{"compound": "Ti3Te2Se2", "space_group": "C2/m", "method": "r2SCAN", "remark": "metallic, and in good metals electrons carry most of the heat", "bulk over shear modulus": 1.37, "longitudinal sound speed [km/s]": 4.25, "transverse sound speed [km/s]": 2.58, "mean sound speed [km/s]": 2.85, "Debye temperature [K]": 300, "minimum lattice thermal conductivity [W/(m K)]": 0.65}